DFT results

At the rev-vdW-DF2 level, the band of the bend of OH bonded to Si (mixed with the motion of the slab's own bonds; Si-O stretch of OH bonded to Si; 2 modes per cell) at the reacting site before the step O-H* + Hf(NEtMe)4 → O-Hf(NEtMe)3* + HNEtMe on SiO2(101) (α-cristobalite, 4.9 single silanols/nm²) (slab model with a cell area of 1.6 nm²) (remark: not checked against measurements) shows an absolute IR intensity A per cell (E-field perpendicular to the surface) of 11 km/mol.

At the r²SCAN+rVV10 level, the band of the bend of OH bonded to two Al and Hf (the higher in wavenumber of 2 such; 2 modes per cell) at the reacting site before the step O-HfCl3* + H2O → O-HfCl2(OH)* + HCl (earlier: HfCl4 binds at O-H and loses Cl as HCl) on hydroxylated α-Al2O3(0001) slab bearing 15.3 bridging OH per square nanometer of surface (slab model with a cell area of 1.4 nm²) (remark: not checked against measurements) shows an absolute IR intensity A per cell (E-field perpendicular to the surface) of 85 km/mol.

According to r²SCAN+rVV10, the band of the twist of CH2 bonded to C and N (one mode per cell) at the reacting site after the step Si-H* + Hf(NEtMe)4 → Si-NEtMe* + HfH(NEtMe)3 on hydrogen-terminated silicon (100)-(2×1) with one hydrogen atom at each end of every dimer (slab model with a cell area of 1.2 nm²) (remark: not checked against measurements; this method's intensities are noisy on Si and Ge, and weak ones by twofold or more; the product may have lower forms) has an absolute IR intensity A per cell (E-field perpendicular to the surface) of 0.1 km/mol.

At the PBEsol level, the band of the O-H stretch of OH bonded to three Hf (one mode per cell) at the reacting site after the step O-H* + HfCl4 → O-HfCl3* + HCl on hydroxylated monoclinic HfO2(001) slab carrying 7.6 bridging OH groups per square nanometer (slab model with a cell area of 1.1 nm²) (remark: not checked against measurements; the product may have lower forms; rough, from few k-points) shows an in-plane IR intensity per cell (x + y) of 160 km/mol.

According to PBEsol, the band of the bend of NH bonded to two Si (the 3rd highest in wavenumber of 3 such; one mode per cell) on a-Si3N4 surface model with NH2 and NH terminations (areal densities of 4.3 and 4.3 nm⁻², respectively) (slab model with a cell area of 1.2 nm²) (remark: not checked against measurements; one small patch, and a learned potential made the glass) has an absolute IR intensity A per cell (E-field perpendicular to the surface) of 1.1 km/mol.

At the rev-vdW-DF2 level, the band of the antisymmetric Si-Cl stretch of Cl bonded to Si (one mode per cell) at the reacting site after the step SiH2Cl2(g) → SiHCl2* + H* (at two bonded surface atoms (bare Ge and bare Ge)) on otherwise H-covered Ge(110) (1.4 nm² cell) (remark: not checked against measurements; the product may have lower forms) shows an absolute IR intensity A per cell (E-field perpendicular to the surface) of 0.0 km/mol.

According to r²SCAN+rVV10, the band of the Al-N stretch of NH2 bonded to Al and Mo (mixed with the rock of NH2 bonded to Al and Mo; wag of NH2 bonded to Al; one mode per cell) at the reacting site after the step N-H* + MoO2Cl2 → N-MoO2Cl* + HCl on AlN(10-10), with one NH2 on each top Al and one H on each top N (0.9 nm² cell) (remark: not checked against measurements; the product may have lower forms) has an absolute IR intensity A per cell (E-field perpendicular to the surface) of 1.9 km/mol.